{"formula": "Mn4GaC2As", "sg": "P-6m2", "case": "(11-20) surface, 7.3 Å film", "xc": "r2SCAN meta-GGA", "net magnetic moment [μB per atom]": 1.20}
{"formula": "YMnGe", "case": "(001)-cut slab, around 14 Å in thickness, indices relative to the ordered structure's axes, outermost Y exchanged for Ga", "xc": "HISS", "net magnetic moment [μB per atom]": 1.34}
{"formula": "tetragonal CrAl8", "sg": "I4/mmm", "case": "(001)-oriented surface, 3.9 Å thick film", "xc": "r²SCAN+rVV10", "net magnetic moment [μB per atom]": 0.46}
{"formula": "MnSn2O2Cl2", "sg": "C2/m", "case": "sheet, 2 layers", "xc": "r2SCAN meta-GGA", "remark": "not the ground state", "net magnetic moment [μB per atom]": 0.71}
{"formula": "rhombohedral PtNiF2", "sg": "R-3m", "case": "(11-20)-oriented surface, 8.4 Å thick film", "xc": "HSE06 hybrid DFT", "net magnetic moment [μB per atom]": 0.63}
{"formula": "CoTeBr", "sg": "Pmmn", "case": "sheet, 2 layers", "xc": "PBEsol+SOC", "net magnetic moment [μB per atom]": 0.00}
{"formula": "orthorhombic ZnVO3", "sg": "Pnma", "case": "(001)-oriented surface, 5.0 Å thick film", "xc": "r2SCAN meta-GGA", "net magnetic moment [μB per atom]": 0.20}
{"formula": "monoclinic CrRh2Te4", "sg": "C2/m", "xc": "DFT (PBEsol)", "net magnetic moment [μB per atom]": 0.45}
{"formula": "tetragonal TiVZn4", "sg": "P4/mmm", "case": "(110)-oriented surface, 3.8 Å thick film", "xc": "PBEsol+SOC", "net magnetic moment [μB per atom]": 0.24}
{"formula": "orthorhombic Zr6VNiO2", "sg": "Amm2", "xc": "HSE06 hybrid DFT", "net magnetic moment [μB per atom]": 0.22}
{"formula": "Cr3FeB2", "sg": "Fmm2", "xc": "r2SCAN meta-GGA", "remark": "doubtful", "net magnetic moment [μB per atom]": 0.20}
{"formula": "orthorhombic CoNi2B", "sg": "Cmcm", "case": "(110)-oriented surface, 5.2 Å thick film", "xc": "r²SCAN+SOC", "net magnetic moment [μB per atom]": 0.53}
{"formula": "CrGaSe3", "sg": "P21/m", "case": "sheet, 1 layer", "xc": "r2SCAN meta-GGA", "net magnetic moment [μB per atom]": 0.60}
{"formula": "tetragonal InMn2Rh3", "sg": "P4/mmm", "xc": "DFT (PBEsol)", "net magnetic moment [μB per atom]": 1.37}
{"formula": "Mn6Co5Pt", "sg": "Immm", "case": "(001) surface, 18.2 Å film", "xc": "r2SCAN meta-GGA", "net magnetic moment [μB per atom]": 2.30}
{"formula": "tetragonal USbTe", "sg": "P4/nmm", "case": "(100)-oriented surface, 6.4 Å thick film", "xc": "HSE06 hybrid DFT", "net magnetic moment [μB per atom]": 0.82}
{"formula": "trigonal CoCu2Al3", "sg": "P3m1", "case": "(11-20)-oriented surface, 5.4 Å thick film", "xc": "DFT (PBEsol)", "net magnetic moment [μB per atom]": 0.15}
{"formula": "Fe3Al", "sg": "I4/mmm", "case": "(100) surface, 4.0 Å film", "xc": "PBEsol+SOC", "net magnetic moment [μB per atom]": 1.67}
{"formula": "monoclinic CuNiO2", "sg": "C2/m", "xc": "EV93", "net magnetic moment [μB per atom]": 0.25}
{"formula": "tetragonal ordered Fe2CoSi0.5Ge0.5", "sg": "P-4m2", "xc": "HSE06 hybrid DFT", "net magnetic moment [μB per atom]": 1.67}
{"formula": "HfFeIrGa", "sg": "F-43m", "case": "(110) surface, 4.3 Å film", "xc": "HSE03", "net magnetic moment [μB per atom]": 0.48}
{"formula": "tetragonal MnBeSe2", "sg": "P-4m2", "xc": "PBEsol+SOC", "net magnetic moment [μB per atom]": 1.25}
{"formula": "sanguite (potassium trichloridocuprate(II))", "sg": "P2_1/c", "xc": "HSE06 hybrid DFT", "remark": "not the ground state", "net magnetic moment [μB per atom]": 0.20}
{"formula": "BaSrCaRuO6", "sg": "F-43m", "xc": "LDA (VWN)", "remark": "not the ground state", "net magnetic moment [μB per atom]": 0.14}
{"formula": "monoclinic VTaO4", "sg": "P2_1/c", "case": "(010)-oriented surface, 9.4 Å thick film", "xc": "GAM", "net magnetic moment [μB per atom]": 0.33}
{"formula": "Ir2Co", "case": "(110) film, about 9 Å thick ({100} on the underlying cubic axes), with Fe for the outermost Co", "xc": "r2SCAN meta-GGA", "net magnetic moment [μB per atom]": 0.80}
{"formula": "TiAgIn", "sg": "C2/m", "case": "(001) surface, 9.6 Å film", "xc": "WC", "remark": "doubtful: a label or description may not fit the structure that was computed", "net magnetic moment [μB per atom]": 0.38}
{"formula": "MnPt2Al4", "sg": "R-3m", "case": "(0001) surface, 13.5 Å film", "xc": "DFT-LDA", "net magnetic moment [μB per atom]": 0.26}
{"formula": "triclinic Zr2CrWTa4C8", "sg": "P-1", "xc": "HSE06 hybrid DFT", "net magnetic moment [μB per atom]": 0.14}
{"formula": "FeCo4Ni7", "sg": "P-1", "xc": "DFT-LDA", "net magnetic moment [μB per atom]": 1.12}
{"formula": "orthorhombic Fe2Pd6Cu", "sg": "Fmmm", "case": "(100)-oriented surface, 7.8 Å thick film", "xc": "r2SCAN meta-GGA", "net magnetic moment [μB per atom]": 0.95}
{"formula": "tetragonal SmTiGe", "sg": "I4/mmm", "xc": "DFT-LDA", "net magnetic moment [μB per atom]": 2.07}